Q: What does ωB97M-V/C-PCM//B3LYP-D4 give for the aqueous cleavage of the Si-C bond of Si(OSiH3)(OH)2-CH3 (a cluster model of a low-k organosilicate) by water (3 further explicit waters, in pure water, associative path) (remark: this method missed its lab check; a lower path may exist)?
A: The activation free energy at 25 °C (largest rise from the reactants or any earlier minimum) is 205.2 kJ/mol and the log₁₀(k_TST/s⁻¹) per bond (pure H₂O, 25 °C) is -23.2.

Q: What does PBE0-D3(BJ)/SMD//B3LYP-D4 give for the aqueous cleavage of the Si-N bond of Si(NH2)2F-NHSiH3 (a cluster model of silicon nitride) by water (helped by NH3) (3 further explicit waters, etchant at 1 mol/L, an alternative to the lowest path found, associative path) (remark: this method missed its lab check; ωB97M-V's Si-N barriers are far below those from measured etch rates)?
A: The activation free energy at 25 °C (largest rise from the reactants or any earlier minimum) is 53.5 kJ/mol.

Q: What does r2SCAN-D4/SMD//B3LYP-D4 give for H3PO4-induced splitting of Si(NH2)3-NHCH3 (SiCN model cluster) at its Si–N bond under aqueous conditions (plus 3 explicit H2O, etchant conc. 1 M, proceeding associatively) (remark: this method missed its lab check; probably overstates the barrier, as another protonated group would leave first; ωB97M-V's Si-N barriers are far below those from measured etch rates)?
A: The activation free energy at 25 °C (largest rise from the reactants or any earlier minimum) is 50.0 kJ/mol and the log10 of the per-bond transition state theory rate in s⁻¹ at 25 °C in 1 M etchant is 4.0.

Task: estimate the ωB97M-V/SMD//B3LYP-D4 result for peracetic acid-mediated oxidation of the Ge–H bond of Ge(SiH3)F2-H (a molecular model of SiGe) in water (microsolvated by 3 additional H2O, etchant at 1 M, multistep oxidative route, not the lowest identified) (remark: this method missed its lab check; rough, as a constrained structure stands in for a saddle; probably too high, as this functional overestimates saddles with a long O-O bond; ωB97M-V's barriers for Ge and SiGe are far above those from measured etch rates).
Answer: activation free energy at 25 °C (largest rise from the reactants or any earlier minimum) 136.2 kJ/mol